{"formula": "La₄SrTe₅ (100)", "sg": "I4/mmm", "case": "9.1 Å film", "xc": "MACE-MPA-0 (machine-learned potential)", "surface energy [J/m2]": 0.6}
{"formula": "CaMn₂NP (100)", "sg": "Cmcm", "case": "7.1 Å film", "xc": "DFT (r2SCAN)", "surface energy [J/m2]": 1.4}